compound & symmetry & method & remark & mixing enthalpy with respect to P4/mmm Ti$_{3}$Ni$_{2}$Al and P4/mmm Ti$_{3}$Ag$_{2}$Al [meV per atom] \\
\hline
tetragonal Ti$_{3}$NiAgAl & No. 139 & r2SCAN+rVV10 & doubtful: the cells may be in different spin or electronic states, so their differences needn't come from the stated change & 74.55 \\